{"formula": "Sn2TeS6", "sg": "P-31m, No. 162", "xc": "PBEsol+D3(BJ)", "remark": "doubtful: the gap is so narrow that the bands may be inverted", "directionally averaged hole effective mass (harmonic mean) [m_e]": 0.411}
{"formula": "SiC", "sg": "Imm2", "case": "at 10 GPa", "xc": "GFN1-xTB (tight binding)", "lowest ω_opt(Γ) (< 0 if imaginary) [cm^-1]": 246.0}
{"formula": "AuSnSb", "sg": "F-43m, No. 216", "xc": "HSE", "bulk elastic modulus [GPa]": 73}
{"formula": "GaBP2", "sg": "P-4m2", "case": "+2.4% biaxial strain in the (110) plane", "xc": "DFT-LDA", "volume per atom [Å^3/atom]": 15.6}